Computed values

r2SCAN+U run on Mg3GaV4P16O48 (P2) finished: density = 3.02 g cm⁻³
r²SCAN run on Na3Sr2NbO6 (Fddd) finished: density = 4.24 g cm⁻³, formation energy ΔEcp relative to the most competing phases = 27 meV/atom, cohesive energy per atom = 5.11 eV atom⁻¹
r²SCAN run on Li3Ta8Co8Ga3Sn5 (R3m) finished: density = 11.06 g cm⁻³, formation energy ΔEcp relative to the most competing phases = 74 meV/atom, cohesive energy per atom = 5.10 eV atom⁻¹
r²SCAN run on Ti2MnRu3Si2 (P-4m2) finished: density = 8.18 g cm⁻³, formation energy ΔEcp relative to the most competing phases = 60 meV/atom, cohesive energy per atom = 5.89 eV atom⁻¹, DOS at EF = 0.40 per eV per atom
r²SCAN run on Cu5PdSe4 (P-4) finished: density = 6.99 g cm⁻³, formation energy ΔEcp relative to the most competing phases = 11 meV/atom, cohesive energy per atom = 3.58 eV atom⁻¹, DOS at EF = 0.70 per eV per atom
r²SCAN run on BiScO4 (I41/a) finished: density = 5.40 g cm⁻³, cohesive energy per atom = 4.97 eV atom⁻¹
r²SCAN run on TaAlB4 (Immm) finished: density = 7.83 g cm⁻³, formation energy ΔEcp relative to the most competing phases = 60 meV/atom, DOS at EF = 0.15 per eV per atom
r²SCAN run on CsScO2 (P63/mmc) finished: density = 5.40 g cm⁻³, formation energy ΔEcp relative to the most competing phases = 118 meV/atom, cohesive energy per atom = 5.40 eV atom⁻¹